Calculations on trigonal Cu2IrMg3 (P-3m1) with r2SCAN meta-GGA yield a lattice constant a of 4.386 Å and a lattice constant c of 10.77 Å.

With r2SCAN meta-GGA, we obtain for orthorhombic GaAlCu6Zr4 (Fmm2) (remark: doubtful) a lattice constant a of 5.800 Å, a lattice constant b of 8.682 Å and a lattice constant c of 15.02 Å.

Calculations on As substituting for Co in Heusler AlCo2Ta (1 in 16) with r2SCAN meta-GGA yield a lattice constant a of 5.960 Å, a mean distance from the doped site to its 8 nearest neighbours of 2.660 Å and a change in volume per atom of 1.978 %.

Calculations on TaCu2Al (P4/mmm) with r2SCAN meta-GGA yield a lattice constant a of 2.867 Å, a lattice constant c of 6.691 Å, a density of 10.12 g/cm³, a mean distance to the nearest neighbour of 2.575 Å and a shortest distance between two atoms of 2.518 Å.

Calculations on A15 AuV3 (Pm-3n) with r2SCAN meta-GGA yield a lattice constant a of 4.840 Å. Measurements on it find a = 4.883 Å (A15).

Calculations on Zn substituting for Ga in CaRh2GaSi (P4/nmm) (1 in 6) with r2SCAN meta-GGA yield a lattice constant a of 4.130 Å, a lattice constant c of 10.02 Å, a mean distance from the doped site to its 4 nearest neighbours of 2.543 Å and a change in volume per atom of -0.146 %.

With r2SCAN meta-GGA, we obtain for Zn substituting for Ga in SrMgPd2Ga (I-4m2) (1 in 5) a lattice constant a of 4.250 Å, a lattice constant c of 11.55 Å, a mean distance from the doped site to its 4 nearest neighbours of 2.655 Å and a change in volume per atom of -0.095 %.

With r2SCAN meta-GGA, we obtain for Fe substituting for Si in stannite-type ZnCu2SiTe4 (1 in 4) a lattice constant a of 5.973 Å, a lattice constant c of 11.92 Å, a mean distance from the doped site to its 4 nearest neighbours of 2.577 Å and a change in volume per atom of -0.034 %.

Calculations on Al substituting for Zn (next to 12 Zn) in PdZn7 (Fm-3m) (1 in 28) with r2SCAN meta-GGA yield a lattice constant a of 7.647 Å, a mean distance from the doped site to its 12 nearest neighbours of 2.701 Å and a change in volume per atom of 0.386 %.

Calculations on monoclinic Cu5Rh2 (C2/c) with r2SCAN meta-GGA yield a lattice constant a of 11.45 Å, a lattice constant b of 4.455 Å, a lattice constant c of 6.739 Å, a density of 10.13 g/cm³, a mean distance to the nearest neighbour of 2.537 Å and a β of the conventional cell of 93.27 °.

With DFT (PBEsol), we obtain for a (001) thin film of Al5Se8 (about 10 Å thick) a lattice constant a of 7.334 Å, a mean distance to the nearest neighbour of 2.446 Å and a height between the outermost atoms of 8.318 Å.

With DFT (PBEsol), we obtain for monoclinic SnInAu5Co (Pm) a lattice constant a of 5.044 Å, a lattice constant b of 4.600 Å, a lattice constant c of 5.970 Å, a density of 15.32 g/cm³, a mean distance to the nearest neighbour of 2.797 Å and a mean distance from In to its 12 nearest neighbours of 2.905 Å.